1. amorphous Ba0.5Si0.5O1.29N0.14 on GaN: dielectric-dependent PBE0 (remark: a learned potential made the glass) calculated insulator gap 5.947 eV
2. a-Hf0.8P0.2O2.1 on Ge: dielectric-dependent PBE0 (remark: a learned potential made the glass; this method failed its lab check) calculated insulator gap 6.957 eV
3. a-Zr0.9Sc0.1O1.95 on GaN: dielectric-dependent PBE0 (remark: a learned potential made the glass) calculated insulator gap 5.620 eV
4. a-Al0.9Hf0.1O1.55 on GaAs: dielectric-dependent PBE0 (remark: a learned potential made the glass; this method failed its lab check) calculated insulator gap 7.107 eV
5. a-Sc0.7Si0.3ON0.43 on GaN: dielectric-dependent PBE0 (remark: a learned potential made the glass) calculated insulator gap 4.847 eV
6. a-Y0.8Si0.2O1.6 on single-layer WSe2: dielectric-dependent PBE0 (remark: a learned potential made the glass; this method failed its lab check) calculated insulator gap 6.271 eV
7. amorphous Ta0.6Si0.4O1.67N0.42 on GaN: dielectric-dependent PBE0 (remark: a learned potential made the glass) calculated insulator gap 4.916 eV
8. a-Al0.7Ti0.3O1.41N0.16 on GaN: dielectric-dependent PBE0 (remark: a learned potential made the glass) calculated insulator gap 5.374 eV